Formula	Space group	Case	Method	Remark	Result
anosovite-type tantalum(V) nitride	-	gadolinium at the tantalum position, substitutional on Wyckoff letter c (multiplicity 4), nitrogen coordination number 6, mean neighbour distance 2.08 Å	r²SCAN	this charge state isn't settled	Bader charge of the Gd atom in charge state +2 2.06 e; Bader charge of the Gd atom in charge state +1 2.05 e; Bader charge of the Gd atom in charge state -2 1.99 e
Al3InP4	P-43m, cubic	gadolinium at the indium position, chemically ordered alloy	r²SCAN	-	Bader charge of the Gd atom in charge state 0 1.73 e